| Formula | Symmetry | Theory | Remark | Relative energy vs. the Pm3̄m polymorph [meV atom⁻¹] |
|---|---|---|---|---|
| SrHfO₃ | P4mm | WC | doubtful: it includes the strain energy of another functional's geometry | 0.59 |
| Sc3GaO | Pmmm | RPA@r2SCAN | - | 69.30 |
| CsPbBr₃ | Amm2 | LDA | - | -20.53 |
| LaSb | P6₃/mmc | SCAN+rVV10 | - | 0.57 |
| Ni₃Al | Cmmm | LDA+SOC | doubtful: it includes the strain energy of another functional's geometry | 69.97 |